[r2SCAN meta-GGA] MgAu3Ga2 in P-3m1: density ρ = 12.16 g/cm^3, energy above the convex hull of competing phases = 130 meV/atom, cohesive energy (E_coh) = 3.18 eV atom⁻¹, DOS at the Fermi level = 0.28 per eV per atom
[r²SCAN+U] triclinic Li₂CuW₂O₈ in P-1: density ρ = 6.85 g/cm^3, energy above the convex hull of competing phases = -12 meV/atom
[r²SCAN+rVV10] CoNb3S6 in P6322: density ρ = 5.12 g/cm^3, energy above the convex hull of competing phases = -13 meV/atom, cohesive energy (E_coh) = 5.60 eV atom⁻¹, DOS at the Fermi level = 0.37 per eV per atom [observed: density = 5.14 g/cm³ (X-ray)]
[r²SCAN+rVV10] rhombohedral In₂Te₂Se in R-3m: density ρ = 6.39 g/cm^3, energy above the convex hull of competing phases = 74 meV/atom, cohesive energy (E_coh) = 3.03 eV atom⁻¹, DOS at the Fermi level = 0.23 per eV per atom
[r2SCAN meta-GGA] trigonal Ba₃ZrNb₂O₉ in P-3m1: density ρ = 6.52 g/cm^3, energy above the convex hull of competing phases = 13 meV/atom, cohesive energy (E_coh) = 6.61 eV atom⁻¹, DOS at the Fermi level = 0.26 per eV per atom
[r2SCAN meta-GGA] tetragonal MnCu₈ in I4/mmm: density ρ = 8.78 g/cm^3, energy above the convex hull of competing phases = 20 meV/atom, cohesive energy (E_coh) = 3.82 eV atom⁻¹, DOS at the Fermi level = 0.36 per eV per atom
[r2SCAN meta-GGA] monoclinic InIrO₄ in P2₁/c: density ρ = 8.73 g/cm^3, energy above the convex hull of competing phases = 23 meV/atom, cohesive energy (E_coh) = 4.68 eV atom⁻¹, DOS at the Fermi level = 0.16 per eV per atom
[r2SCAN meta-GGA] L10 FeNi: density ρ = 8.52 g/cm^3, energy above the convex hull of competing phases = -8 meV/atom, cohesive energy (E_coh) = 4.76 eV atom⁻¹, DOS at the Fermi level = 0.61 per eV per atom [observed: FeNi (tetrataenite, P4/mmm): density = 8.275 g/cm³ (calculated from cell)]
[r²SCAN+rVV10] orthorhombic barium digermanide (BaGe₂) in Pnma: density ρ = 5.22 g/cm^3, energy above the convex hull of competing phases = -48 meV/atom, cohesive energy (E_coh) = 4.09 eV atom⁻¹ [observed: density = 5.14 g/cm³ (orthorhombic BaSi2 type)]
[r2SCAN meta-GGA] orthorhombic ScAl₃N₄ in Amm2: density ρ = 3.31 g/cm^3, energy above the convex hull of competing phases = 201 meV/atom, cohesive energy (E_coh) = 5.82 eV atom⁻¹
[r2SCAN meta-GGA] cubic Mn₃SnC in Pm-3m: density ρ = 7.17 g/cm^3, energy above the convex hull of competing phases = -27 meV/atom, cohesive energy (E_coh) = 4.21 eV atom⁻¹, DOS at the Fermi level = 0.77 per eV per atom
[r²SCAN+rVV10] fluorite-type PtSn₂: density ρ = 10.70 g/cm^3, cohesive energy (E_coh) = 4.81 eV atom⁻¹, DOS at the Fermi level = 0.298 per eV per atom
[r²SCAN+U] rhombohedral NiVF₆ in R-3: density ρ = 3.87 g/cm^3, energy above the convex hull of competing phases = -20 meV/atom
[r2SCAN meta-GGA] rhombohedral CdAlSbTe in R3m: density ρ = 5.04 g/cm^3, energy above the convex hull of competing phases = 18 meV/atom, cohesive energy (E_coh) = 2.77 eV atom⁻¹
[r2SCAN meta-GGA] cubic Co₂HfGa in Fm-3m: density ρ = 11.14 g/cm^3, energy above the convex hull of competing phases = -72 meV/atom, cohesive energy (E_coh) = 5.12 eV atom⁻¹, DOS at the Fermi level = 0.24 per eV per atom
[r²SCAN+rVV10] rhombohedral HgZnTeS in R3m: density ρ = 6.62 g/cm^3, energy above the convex hull of competing phases = 153 meV/atom, cohesive energy (E_coh) = 2.42 eV atom⁻¹
[r2SCAN meta-GGA] cubic LaPd₃S₄ in Pm-3n: density ρ = 6.28 g/cm^3, energy above the convex hull of competing phases = -40 meV/atom, cohesive energy (E_coh) = 4.63 eV atom⁻¹, DOS at the Fermi level = 0.44 per eV per atom
[r2SCAN meta-GGA] Ag4CdGe2S7 in Cc: density ρ = 4.78 g/cm^3, energy above the convex hull of competing phases = 4 meV/atom, cohesive energy (E_coh) = 3.31 eV atom⁻¹
[r²SCAN+rVV10] tetragonal barium hexafluorophosphate (Ba(PF₆)₂) in P-4m2: density ρ = 3.21 g/cm^3, energy above the convex hull of competing phases = 17 meV/atom, cohesive energy (E_coh) = 4.49 eV atom⁻¹
[revTPSS] CsCl-type CoBe: density ρ = 6.68 g/cm^3, DOS at the Fermi level = 0.86 per eV per atom [observed: density = 6.307 g/cm³ (X-ray density)]
[r²SCAN+rVV10] CuC4H4O4·H2O in Pmn21: density ρ = 2.35 g/cm^3, energy above the convex hull of competing phases = 114 meV/atom, cohesive energy (E_coh) = 4.70 eV atom⁻¹
[r²SCAN+rVV10] trigonal SrMg₂P₂ in P-3m1: density ρ = 2.86 g/cm^3, energy above the convex hull of competing phases = -130 meV/atom, cohesive energy (E_coh) = 3.69 eV atom⁻¹
[r²SCAN+rVV10] NaTeF5 in Pnma: density ρ = 3.97 g/cm^3, energy above the convex hull of competing phases = -40 meV/atom, cohesive energy (E_coh) = 3.70 eV atom⁻¹
[r²SCAN+U] Mn7(PO4)6 in P-1: density ρ = 3.69 g/cm^3, energy above the convex hull of competing phases = 5 meV/atom
[r2SCAN meta-GGA] monoclinic Ba₂PaBi₃ in C2/m: density ρ = 7.77 g/cm^3, energy above the convex hull of competing phases = -47 meV/atom, cohesive energy (E_coh) = 3.77 eV atom⁻¹
[r2SCAN meta-GGA] LaCeN2 in R-3m: density ρ = 7.35 g/cm^3, energy above the convex hull of competing phases = -4 meV/atom, cohesive energy (E_coh) = 5.99 eV atom⁻¹, DOS at the Fermi level = 0.57 per eV per atom
[r2SCAN meta-GGA] rock-salt scandium phosphide in Fm-3m: density ρ = 3.35 g/cm^3, energy above the convex hull of competing phases = -267 meV/atom, cohesive energy (E_coh) = 5.40 eV atom⁻¹, DOS at the Fermi level = 0.10 per eV per atom [observed: density = 3.364 g/cm³ (X-ray), cohesive energy = 1062 kJ/mol (heats of formation)]
[r2SCAN meta-GGA] monoclinic Pt₂V₈O₁₅ in C2/c: density ρ = 6.56 g/cm^3, energy above the convex hull of competing phases = 269 meV/atom, cohesive energy (E_coh) = 5.83 eV atom⁻¹
[GGA-PBEsol] tetragonal Ti₂Cu₃ in P4/nmm: density ρ = 7.15 g/cm^3, energy above the convex hull of competing phases = 1 meV/atom, DOS at the Fermi level = 0.39 per eV per atom
[r²SCAN+rVV10] monoclinic AgGa(SO₄)₂ in C2/m: density ρ = 4.28 g/cm^3, energy above the convex hull of competing phases = -4 meV/atom, cohesive energy (E_coh) = 4.41 eV atom⁻¹
[r2SCAN meta-GGA] monoclinic Y₄In₂O₉ in P2₁/c: density ρ = 5.48 g/cm^3, energy above the convex hull of competing phases = 126 meV/atom, cohesive energy (E_coh) = 6.19 eV atom⁻¹
[r2SCAN meta-GGA] monoclinic K₂NaAlO₃ in C2/m: density ρ = 2.66 g/cm^3, energy above the convex hull of competing phases = 52 meV/atom, cohesive energy (E_coh) = 4.29 eV atom⁻¹